Simulation summary

| Compound | Symmetry | System | Functional | Remark | Result |
|---|---|---|---|---|---|
| Ge₃Si | Imm2, orthorhombic | neutral missing Ge atom (next to 2 Ge and 2 Si), 32-atom supercell, Ge-rich conditions | SCAN | doubtful: it includes the strain energy of another functional's geometry | ΔE_f 3.1 eV |
| rock-salt PbSe | Fm-3m | (001) surface, 15.5 Å film | WC | - | ionization potential 4.6 eV |
| Y2HfSiO7 | Cm | (010) surface, 13.8 Å film | DFT (PBEsol) | - | mean distance to the closest neighbouring atom 1.852 Å; slab thickness d between the centres of the outermost atoms 12.77 Å; shortest interatomic distance 1.623 Å |
| tripotassium phosphide (K₃P) | P6₃/mmc, hexagonal | (0001)-oriented surface, 15.2 Å thin film | revPBE+D3(BJ) | - | ionization potential 1.9 eV |